Computed values

Cd(OH)2 in P-3m1 by r2SCAN+D4 => net magnetic moment μ 0.0 μ_B/atom
AlGeLiSe4 in I-4 by r2SCAN+rVV10 => compression modulus 31 GPa
NaH2PO4 in P21/c by DFT (r2SCAN) => net magnetic moment μ 0.0 μ_B/atom
orthorhombic CaO3Zr in Pnma by DFT (r2SCAN) => energy relative to competing phases -20 meV per atom
Ge7Ir2Pt in I4/mmm by DFT (r2SCAN) => ρ 10.62 g cm⁻³, energy relative to competing phases 94 meV per atom, cohesive energy 4.88 eV atom⁻¹, total DOS at the Fermi energy 0.31 per eV per atom
Hf2NSb2 in P-3m1 by revTPSS => ρ 10.33 g cm⁻³, total DOS at the Fermi energy 0.43 per eV per atom
S8Ti5 in C2/m by DFT (r2SCAN) => ρ 3.50 g cm⁻³, energy relative to competing phases 2 meV per atom, cohesive energy 5.21 eV atom⁻¹, total DOS at the Fermi energy 0.47 per eV per atom
Ba3Ge2Sr(001) slab in Pmc2_1 by DFT (r2SCAN) => surface energy 0.5 J m-2
Ag2Pd(103) slab in I4/mmm by r2SCAN+rVV10 => work function 4.7 eV
Ac2AlFeO6 in Fm-3m by r2SCAN+U => net magnetic moment μ 0.0 μ_B/atom
BNi3Zn in Pm-3m by DFT (r2SCAN) => ρ 7.81 g cm⁻³, energy relative to competing phases 147 meV per atom, cohesive energy 4.46 eV atom⁻¹, total DOS at the Fermi energy 0.80 per eV per atom
Ta2Se in P4/nmm by DFT (r2SCAN) => G 36 GPa, modulus of elasticity in tension 90 GPa
FePRu in P-62m by DFT (r2SCAN) => maximum on-site magnetic moment 1.73 μ_B, Js 0.00 T, abs(P(EF)) 0.00 %, energy change from FM to the most stable non-FM ordering -67 meV per magnetic atom
KVO3·H2O in Pnma by DFT (r2SCAN) => net magnetic moment μ 0.0 μ_B/atom
Ba4Cs3K3O12Ta2 in C2/m by r2SCAN+rVV10 => compression modulus 67 GPa
AlBr3Tb3(100) slab in Pm-3m by DFT (r2SCAN) (remark: on the Tb2AlBr side of (100), nearest to Al) => r²SCAN co-adsorption energy of adjacent H2 fragments -0.95 eV
BaBiFSe2 in P4/nmm by HSE06 with spin-orbit coupling => HSE06 direct–fundamental gap difference including SOC 0.00 eV, SOC-induced band gap narrowing (HSE06) 0.50 eV
Sr2La2Cu2CoO10 in I4/mmm by DFT (r2SCAN) (remark: the magnetic order is undecided) => maximum on-site magnetic moment 1.54 μ_B, Js 0.13 T, abs(P(EF)) 7 %, energy change from FM to the most stable non-FM ordering 5 meV per magnetic atom
Ge8Ru15Ti9 in Amm2 by DFT (r2SCAN) => ΔEf -0.7 eV atom⁻¹
Co8FIO31S7 in Cm by r2SCAN+U => ρ 4.07 g cm⁻³, energy relative to competing phases 39 meV per atom
Na2GaIO6 in P21/c by HSEsol => ΔEf -1.2 eV atom⁻¹
Bi2Ca9Te6 in Cmc2_1 by r2SCAN+rVV10 => compression modulus 37 GPa
As4Ge13Te2 in Fd-3m by r2SCAN+rVV10 => volume 24 Å^3/atom
BSe3W in P-3m1 by hybrid DFT (HSE06) => calculated energy band gap 1.8 eV
Al5Cs2Ge2Ir8Mg in I4/mmm by r2SCAN+rVV10 => ρ 10.87 g cm⁻³
PdHfF8 in C2/m by r2SCAN+rVV10 => volume 13 Å^3/atom
La4N5Zr in I4 by DFT (r2SCAN) => G 70 GPa, modulus of elasticity in tension 177 GPa
Bi3CsPb2Ti3 in P-3m1 by r2SCAN+rVV10 => mean surface energy of the equilibrium morphology 0.50 J m-2, largest {hkl} Wulff area fraction 47 %, flatness of the minimum-surface-energy crystal shape 2.38, elongation of the Wulff shape 1, sphericity of the Wulff shape 0.82, energy of formation of a 5 nm nanocrystal -0.159 eV atom⁻¹
LiZn3GaO5 in Pna21, (110) surface by DFT (r2SCAN) => surface energy 1.2 J m-2
Ag4O13Ru4 in F-43m by DFT (r2SCAN) => ρ 6.71 g cm⁻³, energy relative to competing phases 62 meV per atom, cohesive energy 4.21 eV atom⁻¹, total DOS at the Fermi energy 0.21 per eV per atom
CuAlTe2 in Pna21 by r2SCAN+rVV10 => compression modulus 58 GPa
LiRe3N6 in P63/mcm, (0001) surface by DFT (r2SCAN) => surface energy 0.4 J m-2